According to r2SCAN+rVV10, a neutral Ge atom on C's site in C(110):H diamond (A = 1.07 nm² per surface cell) (remark: this method missed its lab check) has a segregation energy from the fifth atomic layer to the top atomic layer (negative if favourable) of -3.20 eV, a segregation energy from the fifth atomic layer to the second atomic layer (negative if favourable) of -1.19 eV, a segregation energy from the fifth atomic layer to the third atomic layer (negative if favourable) of -0.29 eV and a segregation energy from the fifth atomic layer to the fourth atomic layer (negative if favourable) of -0.06 eV.